formula	space group	case	theory	resistivity ρ at 300 K [μΩ cm]	experiment
TiNbMo2	P2/m	-	GGA-PBEsol	17.9	-
lithium	Im$\bar{3}$m	-1.5% (001) biaxial strain	GGA-PBEsol	11.1	unstrained Li (Im-3m): resistivity = 8.47 μΩ cm (273 K)
NbAl2Ir	P4/mmm	-	GGA-PBEsol	19.9	-
NbTiB	P3m1	constrained to the TiNbC lattice	r²SCAN	33.3	-